monoclinic (P21/c) HfO2 with Sn on 6.25% of the cation sites, clamped to the polar phase's (001) plane at 0% biaxial strain, in its own lowest orientation, one quasi-random Hf30Sn2O64 cell | r²SCAN+rVV10 | effective coordination number of Sn 6.6 | mean bond length of Sn 2.115 Å | effective coordination number of Hf 6.7 | mean bond length of Hf 2.126 Å | effective coordination number of O 3.4 | mean bond length of O 2.125 Å